{"compound": "amorphous oxide of Ga and Zn in the atomic ratio 1:1", "system": "Zn atom (bonded to 4 O; 3.63 Å from the defect) at interstitial H (charge -1; as H on metal; nearest metals Zn at 1.7 Å, Ga at 1.8 Å, Zn at 3.1 Å, Zn at 3.2 Å and Ga at 3.2 Å)", "method": "HSE06 on r2SCAN geometries", "remark": "such values missed their lab check; a learned potential made the glass; usually not the lowest form at this charge; the sign means little, as η is near 1", "C_Q(⁶⁷Zn) [MHz]": -30.9}
{"compound": "amorphous oxide of In and Zn in the atomic ratio 1:5", "system": "Zn atom (neighbours O at 1.86, 1.87 and 1.97 Å; nearest metal Zn at 2.91 Å; 2.49 Å from the defect) at an O vacancy (charge +2; the missing O was bonded to 4 Zn; nearest metals Zn at 1.9 Å, Zn at 2.2 Å, Zn at 2.5 Å, Zn at 2.5 Å and Zn at 3.3 Å)", "method": "LAK on r2SCAN geometries", "remark": "such values missed their lab check; a learned potential made the glass", "C_Q(⁶⁷Zn) [MHz]": 52.6, "EFG asymmetry parameter η": 0.48}
{"compound": "amorphous oxide of Ga and Zn in the atomic ratio 1:2", "system": "Zn atom (bonded to 4 O at 1.91 to 2.13 Å), defect-free, melt-quenched sample 7", "method": "LAK on r2SCAN geometries", "remark": "such values missed their lab check; a learned potential made the glass", "C_Q(⁶⁷Zn) [MHz]": 18.1}
{"compound": "amorphous oxide of Ga and Zn in the atomic ratio 1:5", "system": "Zn atom (bonded to 4 O at 1.88 to 2.06 Å), defect-free, melt-quenched sample 5", "method": "LAK on r2SCAN geometries", "remark": "such values missed their lab check; a learned potential made the glass", "C_Q(⁶⁷Zn) [MHz]": 22.8}